Compound & Symmetry & Case & Method & Result \\
\hline
Ru3Ta & I4/mmm & in the unit cell of WRu3 & DFT-PBEsol & density of states within about 0.2 eV of the Fermi level 0.984 states/eV per atom; mean Fermi velocity 4.704 10⁵ m/s; Drude plasma energy (mean over directions) 7.145 eV; Drude plasma energy (in the basal plane) 7.136 eV; Drude plasma energy (along c) 7.162 eV; resistivity times mean free path, ρλ (mean over directions) 5.601 10⁻¹⁶ Ω m² \\
MgWRh2 & P4/mmm & - & TASK & density of states within about 0.2 eV of the Fermi level 0.571 states/eV per atom; mean Fermi velocity 5.695 10⁵ m/s \\